Simulation summary

Within rVV10, TeO2F2 (Pmm2) (on the lattice of WO2F2) is found to have a density of states within about 0.4 eV of the Fermi level of 0.151 states/eV per atom and a highest zone-centre vibration of the computed cell of 729.8 cm⁻¹.